Simulation summary

According to HSE06@PBE, monoclinic Ta3NbO10 (Pm, #6) has a calculated minimum direct energy gap of 4.632 eV.
At the PBEsol level, Bi2RuFeO6 (R3) (+2.25% shear strain between [1-100] and [0001]) shows a mean nearest-neighbour (NN) spacing of 2.066 Å, a smallest first-neighbour distance of iron of 1.963 Å and a distance from Fe to its farthest first-shell neighbor of 2.142 Å.